{"compound": "monoclinic HfO2", "space_group": "P21/c", "system": "interstitial Au, net spin 1 μB at charge +2 and 0 μB at charge +1", "method": "HSE06", "remark": "one charge is never the lowest (negative U); other motions may carry the capture; one vibration describes it poorly; such barriers missed their lab check, and real ones can be far lower", "Marcus capture barrier (electron capture at charge +2) [eV]": 0.50}